First-principles data

compound, symmetry, system, method, maximum change in position of a host atom [Å]
tetragonal ordered InAs0.5P0.5, P-4m2, "neutral copper interstitial (Cu(i)), supercell of 32 atoms", DFT (PBEsol), 0.099